Simulation summary

Q: What does r2SCAN meta-GGA give for Ta3MoCo2 [Fmm2]?
A: The electronic density of states near the Fermi level (within about 0.2 eV) is 0.819 states/eV per atom.

Q: What does DFT-LDA give for a (010) slab of orthorhombic TiNbB2 [Amm2, orthorhombic] (6.5 Å thick)?
A: The electronic density of states near the Fermi level (within about 0.2 eV) is 0.789 states/eV per atom.

Task: estimate the RPBE result for a (111) slab of γ-FeSi2 (9.3 Å thick).
Answer: electronic density of states near the Fermi level (within about 0.2 eV) 0.716 states/eV per atom and largest local spin magnetic moment μ_spin 0.000 Bohr magnetons

Task: estimate the DFT (PBE) result for the (001) surface of MnP-type NiSi [Pnma] (5.5 Å film).
Answer: electronic density of states near the Fermi level (within about 0.2 eV) 0.567 states/eV per atom

Task: estimate the DFT (PBE) result for BaCo2As2 [I4/mmm].
Answer: electronic density of states near the Fermi level (within about 0.2 eV) 0.886 states/eV per atom, spin polarization near the Fermi level 23.43 % and largest local spin magnetic moment μ_spin 0.191 Bohr magnetons

Task: estimate the DFT (PBEsol) result for alpha-Bi (remark: doubtful: the k-mesh, or the interpolation on it, may be too coarse).
Answer: electronic density of states near the Fermi level (within about 0.2 eV) 0.060 states/eV per atom

Q: What does DFT (PBEsol) give for a (001) slab of cubic Fe [Fm-3m, cubic] (6.8 Å thick) (remark: doubtful)?
A: The electronic density of states near the Fermi level (within about 0.2 eV) is 0.936 states/eV per atom, the spin polarization near the Fermi level is -24.86 % and the largest local spin magnetic moment μ_spin is 2.543 Bohr magnetons.

Q: What does DFT-LDA give for a (001) slab of β-FeB [Pnma, orthorhombic] (4.0 Å thick)?
A: The electronic density of states near the Fermi level (within about 0.2 eV) is 0.584 states/eV per atom, the spin polarization near the Fermi level is -28.58 % and the largest local spin magnetic moment μ_spin is 2.213 Bohr magnetons.